Calculated properties

La$_{3}$YFe$_{4}$O$_{12}$ [Pm, monoclinic] / r²SCAN+U / separation of the two highest valence bands in the VBM spin channel: 0.02 eV